a-InGaZnO₄ obtained at a quenching rate of 270 K ps⁻¹, O atom (bonded to 2 In and 1 Ga; 3.69 Å from the defect) at interstitial H (charge -1; as a hydroxyl; nearest metals Ga at 2.5 Å, Zn at 2.6 Å, Zn at 2.7 Å, In at 2.7 Å and Zn at 2.8 Å) / DFT (r2SCAN) (remark: not checked against measurements; a learned potential made the glass; it may ionize in a larger cell; metals trap two of the electrons, and in HSE06 such forms are almost never as stable as charge +1; includes a lasting rearrangement of the glass; without the cell's charged background, about 0.2 eV higher per unit of positive charge; with the core hole its sign may differ) / initial-state O 1s core-level shift (CLS) from the mean O binding energy in the defect-free film -0.07 eV / initial-state oxygen 1s core-electron binding energy minus that of the same atom without the defect -0.10 eV
α-quartz silicon(IV) oxide (P3₂21), As replacing Si next to Mg replacing Si, charge 0, spin 1/2, about C1 symmetry, nucleus: O with 2 Si at 1.61 to 1.63 Å, 5.03 Å from the atom with the most spin / hybrid DFT (HSE06) (remark: HSE06, which gave the structure, may spread the hole too far) / principal component of A(¹⁷O) with the smallest absolute value 0.28 MHz / principal component of A(¹⁷O) with the second-largest magnitude 0.37 MHz / largest-magnitude principal value of the ¹⁷O hyperfine tensor -12.7 MHz / core correction A_1c to the ¹⁷O Fermi-contact hyperfine coupling 3.47 MHz